Simulation summary

| Crystal | Space group | Method | Calculated bandgap energy [eV] |
|---|---|---|---|
| MgZn2N2 | Pmma | HSE06 | 0.91 |